Simulation summary

Within optPBE-vdW, Ca2Cu3O6Ru (C2/m, No. 12) (remark: doubtful: it includes the strain energy of another functional's geometry) is found to have a heat of formation of -1.7 eV atom⁻¹.